Formula & Space group & System & Method & Result & experiment \\
\hline
LaTiO$_{3}$ & #2 & neutral Va$_\text{La}$ defect, 30-atom supercell, elemental reference states & DFT (PBEsol) & formation energy 4.29 eV & - \\
Mg4LaZn & Pmma & neutral Mg vacancy (next to 2 La, 8 Mg and 2 Zn), 24-atom cell & r2SCAN meta-GGA & density of states within about 0.4 eV of the Fermi level 0.585 states/eV per atom & - \\
Co$_{2}$WSi$_{2}$ & #139 & (100) surface, 7.0 Å thick layer & DFT (PBEsol) & surface energy 2.58 J/m2 & - \\
SnS & #87 & - & HSE06 hybrid DFT & lattice constant a 11.48 Å; lattice constant c 3.760 Å; density 4.040 g/cm³; mean distance to the nearest neighbour 2.570 Å; shortest distance between two atoms 2.570 Å & SnS (herzenbergite, Pnma): density = 5.197 g/cm³ (calculated from X-ray cell) \\
MnPdNiGa & I-4m2 & (100) surface, 3.8 Å film & r2SCAN meta-GGA & density of states within about 0.2 eV of the Fermi level 0.487 states/eV per atom; largest spin moment on one atom 4.277 μB & - \\
TaRuPt$_{2}$ & #123 & neutral Va$_\text{Ta}$ defect, 32 atoms/cell & HSE06 hybrid DFT & density of states within about 0.4 eV of the Fermi level 0.448 states/eV per atom & - \\
CdZn7SeTe7 & P1 & neutral Se interstitial, 32-atom cell & HSE06 hybrid DFT & computed widest gap near the Fermi level 1.490 eV; computed gap between filled and empty levels 1.490 eV & - \\
VIr$_{5}$ & #65 & (010) surface, 11.4 Å thick layer & HSE06 hybrid DFT & computed band gap 0.00 eV & - \\